First-principles data

formula & space group & case & theory & remark & result \\
\hline
Nb3SiTe6 & Pnma & - & r²SCAN+rVV10 & - & exfoliation energy per unit area 23.05 meV Å⁻² \\
Ba4Mn3O10 & Cmce & - & r²SCAN+U & - & mean atomic volume 14.1 A^3/atom \\
La10Bi8O27 & P1 & - & hybrid DFT (HSE06) & - & calculated lowest direct bandgap 2.22 eV \\
scheelite HfGeO4 & - & - & hybrid DFT (HSE06) & - & calculated energy band gap 6.22 eV \\
Sc6RuBi2 & P-62m & - & DFT (r2SCAN) & - & mean atomic volume 23.2 A^3/atom \\
CoNi3Si4 & P21/m & (012) surface, no spin & RPBE & - & surface energy 1.47 J/m2 \\
Cd4Te2SeS & I-4 & - & r²SCAN+rVV10 & - & shear modulus μ 14 GPa; modulus of elasticity 40 GPa \\
MnPd6Bi & P4/mmm & - & DFT (r2SCAN) & the magnetic order is undecided & total magnetic moment per atom 0.61 Bohr magnetons per atom \\